IrZrHf (space group #62) was studied in r2SCAN, where its ε″ (interband, 3 eV) equals 14 and its ε″ (interband, 5 eV) equals 12.